ferroelectric orthorhombic hafnia, Ta_Hf-Mg_Hf pair; HSE06 (remark: some electrons of Mg_Hf–Ta_Hf(-7) may be the host's own; Mg_Hf–Ta_Hf(-7) may not be converged; some electrons of Ta_Hf(-5) may be the host's own; Ta_Hf(-5) may not be converged); pair binding energy for (Mg_Hf-Ta_Hf)[-7] from Mg_Hf[-2] + Ta_Hf[-5] (positive means attraction): -1.38 eV